DFT results

Calculations on a near-interfacial H_i defect in a heterostructure of a-Al2O3 on bixbyite In2O3(001) (bixbyite In2O3, d = 2.3 Å from interface 1, coordinated by 1 O for q = +1 and by 2 In for q = -1) with DFT-HSE06 (remark: one site in one model; this method missed its lab check) yield a 1H isotropic hyperfine interaction at the main spin-bearing atom, charge state 0 of 1244.3 MHz.
With DFT-HSE06, we obtain for an H atom in an interstitial position near the boundary between orthorhombic Hf0.5Zr0.5O2(100) and amorphous Al2O3 (z = 2.1 Å into a-Al2O3 (z = 0 at interface 2), nearest bonded atoms 1 O at q = +1 and 1 Al at q = -1) (remark: one site in one model; this method missed its lab check) a 1H isotropic hyperfine interaction at the main spin-bearing atom, charge state 0 of 1228.5 MHz.